Calculated properties

r²SCANh gives tetragonal Ga2Se2Te (I4_1md) a net magnetization of 0.00 μB/atom. DFT-r2SCAN gives the (102) surface of Gd2BiO2 (I4/mmm) a work function φ of 3.62 eV. DFT-r2SCAN gives BiTa7O19 (P-6c2) a crystal density of 8.78 g/cm³, a decomposition energy (negative if stable) of -10 meV/atom and an atomization energy per atom of 7.10 eV per atom. a thermal average over PBEsol's bands (fitted to HSE06's) gives tetragonal BaN2Zr (P4/nmm) an electron conductivity mass m*_c of 0.30 m0. r²SCAN+U predicts that orthorhombic CoGeNa2O4 (Pmn2_1) has a maximum local moment m_max of 2.49 μB, a J_s of 0.00 T and an energy change from FM to the most stable non-FM ordering of -1 meV per magnetic atom. Experiment gives CoGeNa2O4 (phase not stated) an ordered moment of 3 μB (for Co, 1.2 K). DFT-PBEsol predicts that Hf3B3C (Cmcm) has a compression modulus of 236 GPa. DFT-r2SCAN gives tetragonal Rh4SbZn3 (I4/mmm) a room-temperature resistivity of 4.7 μΩ·cm. DFT-r2SCAN gives orthorhombic lithium magnesium germanate (Pmn2_1) a crystal density of 3.38 g/cm³, a decomposition energy (negative if stable) of -14 meV/atom and an atomization energy per atom of 4.87 eV per atom. DFT-r2SCAN gives tetragonal lithium samarium double molybdate (112) (I-4) a surface energy of 0.58 J/m^2. DFT-PBEsol gives hexagonal AgZn5 (P-62m) (wavelength: 1064, thickness: 10) a lowest of the three principal plasma energies of 6.06 eV, a plasma frequency anisotropy ω_p,mid/ω_p,max along the principal axes of 0.75, a power reflection coefficient at 1064 nm of 75 %, a −ε′/ε″ (1064 nm) of 0.66, a lightness in CIE L*a*b* colour space of 89 and a CIELAB red–green component of -1. DFT-r2SCAN gives FeSiB (Cmcm) a relative volume expansion due to spin polarization of 7.77 % and a Σ_M of 1.84 %. r²SCAN, for the best-conducting or the mean polarisation gives La4GeAsTe2 (P2/m) a lowest plasmon resonance energy (max-conductivity or avg. polarization) of 0.85 eV. DFT-HSE06 gives tetragonal CsPSr (P4/nmm) an assured hole DOS mass m_dh calculated with the HSE06 hybrid functional of 2.18 m0. DFT-r2SCAN predicts that tetragonal CoMn8 (I4/mmm) has a maximum local moment m_max of 3.79 μB, a J_s of 0.00 T and a magnitude of the spin polarisation of the Fermi-level density of states of 0.00 %. harmonic phonons (r²SCAN+U, with PBEsol+U's Born charges) predicts that γ-Fe2O6W has a minimum Γ-point optical phonon frequency using r2SCAN with a Hubbard U correction (imaginary modes negative) of 39 cm^-1, a r2SCAN+U maximum zone-center phonon frequency without the nonanalytic correction of 848 cm^-1, a lowest vibrational frequency among modes that double the unit cell (r2SCAN with Hubbard U, negative for an unstable mode) of 28 cm^-1, a r2SCAN+U most negative phonon frequency (0 if no imaginary modes) of 0 cm^-1, a highest r2SCAN+U phonon frequency of 848 cm^-1 and an average phonon frequency (r2SCAN+U) of 377 cm^-1. DFT-r2SCAN gives orthorhombic O4SeSiSm2 (Pbcm) a r2SCAN BTE mean free path Λ_50 at 50% thermal conductivity accumulation at 300 K of 14.8 nm and a Γ_4ph/Γ_total of heat-carrying phonons at 300 K (r2SCAN, BTE) of 4.8 %.